Simulation summary

Q: What does PBEsol on HSE06 geometries give for a defect pair of manganese on the gallium site and calcium on the gallium site in wurtzite GaN (P6₃mc) (charge 0, spin 3/2, about Cs symmetry, nucleus: Ga with 4 N at 1.94 to 2.03 Å, 3.15 Å from the atom with the most spin) (remark: the isotropic part lacks core polarization)?
A: The ⁶⁹Ga isotropic hyperfine coupling is 17.6 MHz and the axial hyperfine coupling constant b of ⁶⁹Ga (with A∥ = a + 2b) is 1.05 MHz.